{"formula": "CuNi2W", "sg": "No. 225", "xc": "DFT (PBEsol)", "density of states within about 0.2 eV of the Fermi energy [states/eV per atom]": 0.856, "mean carrier speed at the Fermi energy [10⁵ m/s]": 2.489}
{"formula": "HgBr", "sg": "I41/amd", "xc": "PBEsol+D3(BJ)", "density of states within about 0.2 eV of the Fermi energy [states/eV per atom]": 0.503}
{"formula": "Cr2ThB6", "sg": "No. 71", "xc": "DFT (PBEsol)", "density of states within about 0.2 eV of the Fermi energy [states/eV per atom]": 0.350}
{"formula": "BiRuY", "sg": "No. 216", "xc": "vdW-DF2", "density of states within about 0.2 eV of the Fermi energy [states/eV per atom]": 1.426, "mean carrier speed at the Fermi energy [10⁵ m/s]": 2.912, "G_Hill [GPa]": 26.17, "modulus of elasticity (Hill average) [GPa]": 70.01, "C11 [GPa]": 114.2, "C12 [GPa]": 50.69}
{"formula": "MoTi2N3", "sg": "No. 71", "case": "at 12 gigapascals", "xc": "LAK", "density of states within about 0.2 eV of the Fermi energy [states/eV per atom]": 0.390}
{"formula": "Be2Si", "sg": "No. 225", "case": "(001)-plane biaxial strain: -0.5%", "xc": "RPBE+D3", "density of states within about 0.2 eV of the Fermi energy [states/eV per atom]": 0.137, "elastic strain energy [meV atom⁻¹]": 0.213, "avg. in-plane stress (+ = tension) [GPa]": -0.594}
{"formula": "PdNi", "sg": "No. 194", "xc": "DFT (PBEsol)", "density of states within about 0.2 eV of the Fermi energy [states/eV per atom]": 1.832, "mean carrier speed at the Fermi energy [10⁵ m/s]": 2.192, "electron spin polarization in an energy window around E_F [%]": -78.31, "maximum atom-resolved spin moment [μ_B]": 0.854}
{"formula": "Ni2PdPtSi4", "sg": "No. 6", "case": "+0.75% uniaxial deformation along [010]", "xc": "RPBE", "density of states within about 0.2 eV of the Fermi energy [states/eV per atom]": 0.284}
{"formula": "CrInF4", "sg": "No. 215", "xc": "DFT (PBE)", "density of states within about 0.2 eV of the Fermi energy [states/eV per atom]": 1.009, "electron spin polarization in an energy window around E_F [%]": 100, "maximum atom-resolved spin moment [μ_B]": 2.826}
{"formula": "NbSnTiS6", "sg": "No. 156", "case": "+1% uniaxial deformation along [11-20]", "xc": "PBE+D3(BJ)", "density of states within about 0.2 eV of the Fermi energy [states/eV per atom]": 0.303, "elastic strain energy [meV atom⁻¹]": 0.773, "axial stress under uniaxial loading (tensile positive) [GPa]": 1.355}
{"formula": "MoSb2", "sg": "No. 58", "xc": "DFT (PBE)", "density of states within about 0.2 eV of the Fermi energy [states/eV per atom]": 0.795}
{"formula": "Pb4As", "sg": "No. 139", "case": "+4.5% shear, axes [100] and [001]", "xc": "DFT (PBEsol)", "density of states within about 0.2 eV of the Fermi energy [states/eV per atom]": 0.505, "elastic strain energy [meV atom⁻¹]": 3.788, "shear component of the stress tensor [GPa]": 0.983}
{"formula": "VHfGe2", "sg": "No. 166", "case": "constrained to the HfTiGe2 lattice", "xc": "LDA (VWN)", "density of states within about 0.2 eV of the Fermi energy [states/eV per atom]": 0.804, "mean carrier speed at the Fermi energy [10⁵ m/s]": 2.432, "electron spin polarization in an energy window around E_F [%]": 27.85, "maximum atom-resolved spin moment [μ_B]": 0.600}
{"formula": "Ni2AgCoGe4", "sg": "No. 6", "xc": "DFT (PBE)", "density of states within about 0.2 eV of the Fermi energy [states/eV per atom]": 0.345}
{"formula": "TaCrO4", "sg": "No. 65", "xc": "DFT (PBEsol)", "density of states within about 0.2 eV of the Fermi energy [states/eV per atom]": 0.125, "electron spin polarization in an energy window around E_F [%]": 96.54, "maximum atom-resolved spin moment [μ_B]": 2.740}
{"formula": "CuInO2", "sg": "P3m1", "xc": "DFT (PBEsol)", "density of states within about 0.2 eV of the Fermi energy [states/eV per atom]": 0.426, "mean carrier speed at the Fermi energy [10⁵ m/s]": 1.953}
{"formula": "TiFe2BaO6", "sg": "No. 123", "case": "constrained to the BaFe2ZrO6 lattice", "xc": "DFT (PBEsol)", "remark": "doubtful", "density of states within about 0.2 eV of the Fermi energy [states/eV per atom]": 0.632, "electron spin polarization in an energy window around E_F [%]": -72.81, "maximum atom-resolved spin moment [μ_B]": 2.427}
{"formula": "Ir2Si", "sg": "P63/mmc", "case": "at 20 GPa", "xc": "DFT (PBEsol)", "density of states within about 0.2 eV of the Fermi energy [states/eV per atom]": 0.446}
{"formula": "Pb2NBr", "sg": "R-3m", "xc": "DFT-LDA", "density of states within about 0.2 eV of the Fermi energy [states/eV per atom]": 0.152, "mean carrier speed at the Fermi energy [10⁵ m/s]": 5.021}
{"formula": "Ca6AuIn", "sg": "C2/m", "xc": "DFT (PBE)", "density of states within about 0.2 eV of the Fermi energy [states/eV per atom]": 1.015}
{"formula": "Ni2PtTiSi4", "sg": "No. 6", "case": "at 5 gigapascals", "xc": "r2SCAN meta-GGA", "remark": "doubtful: the average over energy may be far from the value at the Fermi level itself, and can even change the other way", "density of states within about 0.2 eV of the Fermi energy [states/eV per atom]": 0.515}
{"formula": "SiGe2C", "sg": "No. 156", "xc": "DFT (PBE)", "density of states within about 0.2 eV of the Fermi energy [states/eV per atom]": 0.424, "mean carrier speed at the Fermi energy [10⁵ m/s]": 7.307}
{"formula": "AlNbC2", "sg": "No. 123", "case": "constrained to the HfAlC2 lattice", "xc": "TPSS", "density of states within about 0.2 eV of the Fermi energy [states/eV per atom]": 0.270, "mean carrier speed at the Fermi energy [10⁵ m/s]": 4.505}
{"formula": "TiWO5", "sg": "Amm2", "xc": "DFT (PBE)", "density of states within about 0.2 eV of the Fermi energy [states/eV per atom]": 0.082}